Computed values

r²SCAN ΔSCF on r²SCAN+rVV10 geometries predicts that an N atom (in C9H24HfN3; bonded to 2 C and Hf; one of 3 alike) of the adsorbed product of the step O-H* + Hf(NEtMe)4 → O-Hf(NEtMe)3* + HNEtMe on SiO2(101) (α-cristobalite, single SiOH: 4.9 nm⁻²) (0.61 nm⁻² coverage) (remark: not checked against measurements; the product may have lower forms) has a N 1s CLS (reference: N bound to 2 C and 1 Hf in gas-phase TEMAHf) of 0.17 eV, an initial-state N 1s CLS (ref. N bound to 2 C and Hf in TEMAH gas) of 0.60 eV and a screening contribution to the N 1s binding energy shift with respect to N bound to 2 C and Hf in gaseous TEMAH of -0.43 eV.
r²SCAN ΔSCF predicts that the Vac_N-B_Si complex in β-Si3N4 (charge +2, on the N site with 3 Si at 1.73 Å, atom: N with 1 B at 1.47 Å and 2 Si at 1.76 Å, 1.5 Å from the defect) (remark: such values missed their lab check) has a N 1s BE shift referenced to the same crystallographic site in the pristine host of 1.09 eV, a N 1s core-level binding energy shift relative to the average over N sites in the perfect crystal of 1.19 eV, an initial-state contribution to the N 1s core-level shift relative to the same site in the perfect crystal of 1.14 eV and a core-hole screening component of the nitrogen 1s XPS chemical shift vs. the same crystallographic site in the defect-free crystal of -0.05 eV.